Calculated properties

Formula  Case  Functional  Remark  Thermochemical threshold at 0 K [eV]
gas-phase dissociative electron attachment e⁻ + c-C3F6O → C3F5O (SMILES FC(F)(F)[C]1OC1(F)F) + F⁻  parent molecule: hexafluoropropylene oxide  PBE0-D3(BJ)//ωB97X-D3(BJ)  not checked against measurements  1.70
gas-phase dissociative electron attachment e⁻ + iPr-fmd → (CH3)2CHNCNCH(CH3)2⁻ + H  parent molecule: the neutral radical of the N,N'-diisopropylformamidinato ligand  ωB97M-V//ωB97X-D3(BJ)  not checked against measurements  1.91
MnF + F⁺ + 2e⁻ channel in the electron ionization of gas-phase MnF$_{2}$  -  r²SCAN-D4//ωB97X-D3(BJ)  not checked against measurements  23.07
electron-impact ion-pair formation of Bi⁺ and O⁻ from gas-phase BiO  -  PBE0-D3(BJ)//ωB97X-D3(BJ)  not checked against measurements; an atom's spin-orbit lowering may be too small  9.46
gas-phase dissociative ionization e⁻ + Nb(OMe)3 → Nb(OMe)2 + OCH3⁺ (rearranged) + 2 e⁻  -  PBE0-D3(BJ)//ωB97X-D3(BJ)  not checked against measurements  11.13
gas-phase electron–SbHF$_{2}$ collision process yielding the SbHF⁺ fragment ion, a neutral F atom and 2 free electrons  -  ωB97M-V//ωB97X-D3(BJ)  not checked against measurements  13.27
the gas-phase dissociative electron attachment e⁻ + GeMe2(OMe) → GeMe(OMe) + CH3⁻  -  ωB97M-V//ωB97X-D3(BJ)  not checked against measurements  1.43
gas-phase electron–AlH$_{2}$(PH$_{3}$) collision process yielding the AlH(PH$_{3}$)⁺ fragment ion, a neutral H atom and 2 free electrons  -  PBE0-D3(BJ)//ωB97X-D3(BJ)  not checked against measurements  9.27
the gas-phase dissociative ionization e⁻ + TiCp(OMe)2 → Ti(OMe)2 + Cp⁺ + 2 e⁻  -  ωB97M-V//ωB97X-D3(BJ)  not checked against measurements  12.34
the gas-phase dissociative ionization e⁻ + TeH(NHMe) → Te(NHMe)⁺ + H + 2 e⁻  -  CCSD(T)//ωB97X-D3(BJ)  not checked against measurements; a ground state's spin is unsure  10.25
gas-phase ion-pair formation e⁻ + BCl(OtBu) → B(OtBu)⁺ (as loosely held pieces) + Cl⁻ + e⁻  -  CCSD(T)//ωB97X-D3(BJ)  not checked against measurements  7.79
gas-phase dissociative ionization e⁻ + C6H5I → Ph⁺ + I + 2 e⁻  parent molecule: iodobenzene  PBE0-D3(BJ)//ωB97X-D3(BJ)  -  11.10
gas-phase dissociative electron attachment e⁻ + Si(OMe)3(StBu) → Si(OMe)3 + StBu⁻  -  ωB97M-V//ωB97X-D3(BJ)  not checked against measurements  2.11
gas-phase dissociative electron attachment e⁻ + MgEt(NH2) → MgEt + NH2⁻  -  PBE0-D3(BJ)//ωB97X-D3(BJ)  not checked against measurements  2.80
reaction HfOCl(g) + e⁻ → HfCl(g) + O⁻(g)  -  CCSD(T)//ωB97X-D3(BJ)  not checked against measurements  6.06
gas-phase dissociative ionization e⁻ + Co(EtCp)H → CoH + EtCp⁺ + 2 e⁻  -  PBE0-D3(BJ)//ωB97X-D3(BJ)  not checked against measurements; a ground state's spin is unsure  11.01
the gas-phase ion-pair formation e⁻ + B(GeH3)Cl2 → B(GeH3)Cl⁺ + Cl⁻ + e⁻  -  ωB97M-V//ωB97X-D3(BJ)  not checked against measurements  8.26
gas-phase dissociative electron attachment e⁻ + ScCl3(OMe2) → ScCl2(OMe2) + Cl⁻  -  PBE0-D3(BJ)//ωB97X-D3(BJ)  not checked against measurements  1.63
gas-phase dissociative electron attachment e⁻ + GeH3(OSiMe3) → GeH2(OSiMe3)⁻ + H  -  B2GP-PLYP-D3(BJ)//ωB97X-D3(BJ)  not checked against measurements  1.58
the gas-phase dissociative ionization e⁻ + SeMe(CF3) → Se(CF3) + CH3⁺ + 2 e⁻  -  CCSD(T)//ωB97X-D3(BJ)  not checked against measurements  12.61
electron-impact ion-pair formation from gas-phase SF$_{3}$Br giving SF$_{3}$⁺ and Br⁻  -  CCSD(T)//ωB97X-D3(BJ)  not checked against measurements  6.75
gas-phase dissociative electron attachment e⁻ + triaz → (CH3)2CHNN⁻ (as loosely held pieces) + NiPr  parent molecule: the neutral radical of the 1,3-diisopropyltriazenido ligand  r²SCAN-D4//ωB97X-D3(BJ)  not checked against measurements  1.23
the gas-phase dissociative electron attachment e⁻ + AlHBr2 → AlBr2⁻ + H  -  PBE0-D3(BJ)//ωB97X-D3(BJ)  not checked against measurements  0.90
the gas-phase ion-pair formation e⁻ + InMe(dmp) → In(dmp)⁺ + CH3⁻ + e⁻  dmp: 3-dimethylaminopropyl  r²SCAN-D4//ωB97X-D3(BJ)  not checked against measurements  7.49